DFT results

| Formula | Space group | Method | Conduction-band effective mass [m_0] |
|---|---|---|---|
| Be₄MnSe₅ | I4̄ | r²SCAN | 1.00 |
| RbKRuBr₆ | C2 | r2SCAN+rVV10 | 23.00 |
| C₂₅H₃₂F₆NO₂PRu | P1 | r2SCAN+rVV10 | 3.60 |
| C₂₆H₂₂N₄O₂ | P1̄ | r2SCAN+rVV10 | 9.40 |
| Bi₂Cu₂HfO₄S₂ | I4/mmm | r²SCAN | 0.30 |
| Y2Se2S | Cmcm | r²SCAN | 0.58 |
| HgAu2S2 | C2/m | r2SCAN+rVV10 | 0.27 |
| germanium dioxide (GeO₂) | R32 | r²SCAN | 0.49 |
| TaFeRuGa | F4̄3m | r²SCAN | 1.00 |
| K₂Cu₃Ge₅O₁₄ | P1̄ | r²SCAN | 9.00 |
| SrCrF4 | C2/c | r2SCAN+U | 14.00 |
| K₅AtO₆ | C2/m | r²SCAN | 0.80 |